Computed values

Q: What does optB88-vdW give for WHfSi2C4 (space group P3m1, No. 156)?
A: The density of states within about 0.4 eV of the Fermi level is 0.353 states/eV per atom.

Task: estimate the r2SCAN+rVV10 result for a neutral Ti-on-Ni antisite defect (TiNi) in NiTiGe (space group P4/nmm, No. 129) (supercell size: 24 atoms).
Answer: density of states within about 0.4 eV of the Fermi level 0.600 states/eV per atom

Task: estimate the AM05 result for ordered Mg0.5Zn0.5Rh2Ga (space group P4/mmm, No. 123).
Answer: density of states within about 0.4 eV of the Fermi level 0.319 states/eV per atom

Q: What does SOGGA give for Ga substituting for Co in CoAlSi (space group F-43m) (1 in 8)?
A: The density of states within about 0.4 eV of the Fermi level is 0.535 states/eV per atom.

Q: What does BEEF-vdW give for a neutral Fe vacancy defect (VFe) in AuFeSc2 (space group P4/mmm, No. 123) (supercell size: 32 atoms)?
A: The density of states within about 0.4 eV of the Fermi level is 0.636 states/eV per atom.

Task: estimate the r2SCAN result for a P substitutional on C (PC) (next to 3 Hf and 3 Ti) in Ti2WHfC4 (space group R-3m, No. 166) (1 of 16 replaced) (remark: doubtful: the cells may differ in a second way, such as a distortion that only some of them made, so their differences needn't come from the stated change).
Answer: density of states within about 0.4 eV of the Fermi level 0.213 states/eV per atom

Q: What does HSE06 give for CuAg2 (space group P4/nmm, No. 129)?
A: The density of states within about 0.4 eV of the Fermi level is 0.242 states/eV per atom.

Q: What does HSE06 give for a Cr substitutional on vanadium (Cr_V) in MoV2Si (space group P4_2/mmc, No. 131) (1 of 16 replaced) (remark: doubtful: the average over energy may be far from the value at the Fermi level itself, and can even change the other way)?
A: The density of states within about 0.4 eV of the Fermi level is 0.357 states/eV per atom.

Task: estimate the AM05 result for neutral interstitial B (B_i) in V5B2C (space group I4/mcm, No. 140) (supercell size: 32 atoms).
Answer: density of states within about 0.4 eV of the Fermi level 0.418 states/eV per atom

Task: estimate the optB86b-vdW result for a neutral C interstitial in Au5Ag (space group P4/mmm) (24-atom cell).
Answer: density of states within about 0.4 eV of the Fermi level 0.322 states/eV per atom

Q: What does r2SCAN give for a Pd substitutional on Ir (PdIr) in Al3Ir (space group P6_3/mmc, No. 194) (5.56% Pd doping)?
A: The density of states within about 0.4 eV of the Fermi level is 0.200 states/eV per atom.

Q: What does OFR2 give for a neutral W vacancy defect (VW) in WBe12 (space group I4/mmm, No. 139) (supercell size: 52 atoms)?
A: The density of states within about 0.4 eV of the Fermi level is 0.166 states/eV per atom.

Task: estimate the r2SCAN+D3(BJ) result for a neutral Te vacancy defect (VTe) in ordered NbSe1.5Te0.5 (space group P-6m2, No. 187) (supercell size: 36 atoms).
Answer: density of states within about 0.4 eV of the Fermi level 0.667 states/eV per atom

Task: estimate the PBEsol result for Ni substituting for Cu in IrCuZn6 (space group Pmm2) (1 in 4).
Answer: density of states within about 0.4 eV of the Fermi level 0.300 states/eV per atom

Q: What does OFR2 give for Al6RhIr3 (space group P3m1, No. 156)?
A: The density of states within about 0.4 eV of the Fermi level is 0.472 states/eV per atom.

Q: What does r2SCAN+rVV10 give for a neutral S-on-Mn antisite in BaLaMn2S5 (space group P4/mmm) (36-atom cell) (remark: not the ground state)?
A: The density of states within about 0.4 eV of the Fermi level is 0.222 states/eV per atom, the spin polarisation near the Fermi level is 74.18 %, the net spin moment of the cell is 27.02 μB and the largest spin moment on one atom is 3.981 μB.